First-principles data

Li3N [P6/mmm] (-3% biaxial strain in the (10-10) plane) was studied in DFT (PBEsol), where its frequency of the lowest Γ-point optical mode (negative values denote imaginary frequencies) equals -107.8 cm⁻¹ and its average ε_∞ equals 5.980.
Within PBE+D3(BJ), AlBNP [P-6m2] ((0001)-plane biaxial strain: -2.4%, cell clamped out of plane) is found to have a frequency of the lowest Γ-point optical mode (negative values denote imaginary frequencies) of 51.39 cm⁻¹.
NbV3C4 [Pm-3m] was studied in DFT (PBE), where its frequency of the lowest Γ-point optical mode (negative values denote imaginary frequencies) equals 206.0 cm⁻¹.
Within MACE-MPA-0 (machine-learned potential), Pb3Mg2S4Se [R3m] is found to have a frequency of the lowest Γ-point optical mode (negative values denote imaginary frequencies) of 29.68 cm⁻¹.
Within PET-MAD-S 1.6 (machine-learned potential), Ir2Au2Ga3Sn3 [Pm] is found to have a frequency of the lowest Γ-point optical mode (negative values denote imaginary frequencies) of 40.69 cm⁻¹.
ordered InP0.2As0.2Sb0.6 [R3m] was studied in PET-MAD-S 1.6 (machine-learned potential), where its frequency of the lowest Γ-point optical mode (negative values denote imaginary frequencies) equals 27.27 cm⁻¹.
B4N3P [Cm] (-0.75% (001) biaxial strain) was studied in DFT (PBEsol), where its frequency of the lowest Γ-point optical mode (negative values denote imaginary frequencies) equals 288.6 cm⁻¹, its average ε_∞ equals 6.840 and its mean long-wavelength refractive index equals 2.615.
Within DFT-LDA, tetragonal germanium disulfide [I-42d] is found to have a frequency of the lowest Γ-point optical mode (negative values denote imaginary frequencies) of 92.34 cm⁻¹, an average ε_∞ of 6.670, a mean long-wavelength refractive index of 2.583 and an extraordinary minus ordinary refractive index of 0.086. Experimentally, GeS2 (amorphous) has a refractive index of 2.2 (at 589 nm).